formula & symmetry & theory & formation energy in the random phase approximation [eV atom⁻¹] & E$_{coh}$ (RPA) [eV atom⁻¹] \\
\hline
Y2PtGe & P21/m & the RPA on formation and cohesion (on r2SCAN's orbitals) & -1.17 & 5.67 \\